At the rev-vdW-DF2 level, the band of the torsion of OH bonded to Mo (one mode per cell) at the reacting site before the step O-MoCl3(OH)* + H2O → O-MoCl2(OH)2* + HCl (earlier: MoCl5 binds at O-H and loses Cl as HCl, then H2O replaces the grafted group's Cl with OH, releasing HCl) on hydroxylated α-cristobalite SiO$_2$(101) (single silanols, 4.9 OH/nm²) (in-plane cell area of 1.6 nm²) (remark: not checked against measurements; less sure, as it couples to atoms that were held) shows an IR band intensity per simulation cell (electric field along the surface normal) of 53 km/mol.
At the PBEsol level, the band of the rock of SiH3 bonded to O (2 modes per cell) at the reacting site before the step O-H* + O-SiH3* → (O)2SiH2* + H2 (earlier: SiH3(NiPr2) binds at O-H and loses NiPr2 as HNiPr2) on amorphous InGaZnO4 with 6.9 OH per nm² (1.2 nm² cell) (remark: not checked against measurements; one small patch, and a learned potential made the glass; rough, from few k-points) shows an in-plane IR intensity per cell (x + y) of 70 km/mol.
According to PBEsol, the band of the C-C stretch of CH3 bonded to C (mixed with the symmetric N-C stretch of CH bonded to two C and N; the 3rd highest in wavenumber of 3 such; one mode per cell) at the reacting site after the step SiH3(NiPr2) → SiH3* + NiPr2* on adsorbate-free Mo(110) (in-plane cell area of 1.1 nm²) (remark: not checked against measurements; the product may have lower forms) has an IR band intensity per simulation cell (electric field along the surface normal) of 2.5 km/mol.
According to PBEsol, the band of the umbrella of CH3 bonded to O (2 modes per cell) at the reacting site after the step N-H* + SiPh(OMe)3 → N-SiPh(OMe)2* + MeOH on β-Si$_3$N$_4$(0001) surface terminated with 6.0 NH$_2$ and 6.0 NH per nm² (in-plane cell area of 1.5 nm²) (remark: not checked against measurements; the product may have lower forms; rough, from few k-points) has an in-plane IR intensity per cell (x + y) of 8.1 km/mol.
According to rev-vdW-DF2, the band of the Si-H stretch of SiH bonded to four Si (one mode per cell) at the reacting site before the step H* + H* → H2(g) (at an adatom and the nearest rest atom (Si-H and Ge-H)) on otherwise clean Si(111)-2×2 with adatoms (1.5 nm² cell) (remark: not checked against measurements) has an IR band intensity per simulation cell (electric field along the surface normal) of 63 km/mol.
At the r²SCAN+rVV10 level, the band of the umbrella of CH3 bonded to Si (3 modes per cell) at the reacting site before the step O-SiMe3* + TiCl4 → O-TiCl3* + SiMe3Cl (earlier: SiMe3(NMe2) binds at O-H and loses NMe2 as HNMe2) on α-Al$_2$O$_3$(0001) (hydroxylated, bridging OH: 15.3 nm⁻²) (in-plane cell area of 1.4 nm²) (remark: not checked against measurements) shows an IR band intensity per simulation cell (electric field along the surface normal) of 31 km/mol.
According to r²SCAN+rVV10, the band of the W-C stretch of C bonded to O and W (2 modes per cell) at the reacting site before the step W(CO)5* → W(CO)4* + CO* (earlier: W(CO)6 dissociates at its bond to CO) on adsorbate-free Ru(0001) (in-plane cell area of 1.0 nm²) (remark: not checked against measurements) has an IR band intensity per simulation cell (electric field along the surface normal) of 5.8 km/mol.
According to rev-vdW-DF2, the band of the wag of NH2 bonded to two Ir (the lower in wavenumber of 2 such; one mode per cell) at the reacting site after the step N2H4 → NH2* + NH2* (N2H4 dissociates at its N-N bond) on adsorbate-free Ir(111) (in-plane cell area of 1.0 nm²) (remark: not checked against measurements; the product may have lower forms) has an IR band intensity per simulation cell (electric field along the surface normal) of 0.0 km/mol.
According to PBEsol, the band of the O-H stretch of hydrogen-bonded OH bonded to two Hf (one mode per cell) at the reacting site before the step O-H* + HfCl4 → O-HfCl3* + HCl on amorphous HfO$_2$ with 6.7 OH/nm² (in-plane cell area of 1.2 nm²) (remark: not checked against measurements; one small patch, and a learned potential made the glass) has an IR band intensity per simulation cell (electric field along the surface normal) of 9.2 km/mol.